First-principles data

MACE-MPA-0+D3(BJ) (machine-learned potential) predicts that SiS2-type beryllium dichloride (+1% biaxial strain in the (100) plane) has a minimum optical phonon frequency ω_min at the Γ point (imaginary modes negative) of 63.83 cm⁻¹. PET-MAD-S 1.6 (machine-learned potential) predicts that VTa3S10 [No. 81] has a minimum optical phonon frequency ω_min at the Γ point (imaginary modes negative) of 53.17 cm⁻¹. GGA-PBEsol gives Ge3Si [No. 156] (-1.2% biaxial strain in the (0001) plane) a minimum optical phonon frequency ω_min at the Γ point (imaginary modes negative) of 48.07 cm⁻¹. r²SCAN predicts that diamond (carbon) (-1.5% uniaxial strain along [110], other dimensions held) has a minimum optical phonon frequency ω_min at the Γ point (imaginary modes negative) of 1324 cm⁻¹, a mean high-frequency relative permittivity of 5.758 and a n∞ (orientational average) of 2.400. In the lab, unstrained C (diamond, Fd-3m) shows an electronic permittivity of 5.5 (300 K) and a refractive index of 2.4 (293 K). r²SCAN gives AlScY2O6 [No. 187] a minimum optical phonon frequency ω_min at the Γ point (imaginary modes negative) of 105.2 cm⁻¹. WC gives cubic FeVSb a minimum optical phonon frequency ω_min at the Γ point (imaginary modes negative) of 219.7 cm⁻¹. SevenNet-0 (machine-learned potential) gives IrNi2Si6 [P-3m1] a minimum optical phonon frequency ω_min at the Γ point (imaginary modes negative) of 24.09 cm⁻¹. rev-vdW-DF2 gives SrGa2 [P6/mmm] a minimum optical phonon frequency ω_min at the Γ point (imaginary modes negative) of 66.91 cm⁻¹. GGA-PBEsol predicts that alpha-quartz germanium(IV) oxide [No. 154] has a minimum optical phonon frequency ω_min at the Γ point (imaginary modes negative) of 120.4 cm⁻¹. GGA-PBEsol predicts that half-Heusler yttrium platinum bismuth (-4.5% biaxial strain in the (111) plane, other dimensions held) has a minimum optical phonon frequency ω_min at the Γ point (imaginary modes negative) of 133.7 cm⁻¹. GGA-PBE predicts that Ru2ReSi [No. 225] has a minimum optical phonon frequency ω_min at the Γ point (imaginary modes negative) of 58.74 cm⁻¹. PET-MAD-S 1.6 (machine-learned potential) predicts that LiNbO3 [P4mm] has a minimum optical phonon frequency ω_min at the Γ point (imaginary modes negative) of 202.6 cm⁻¹.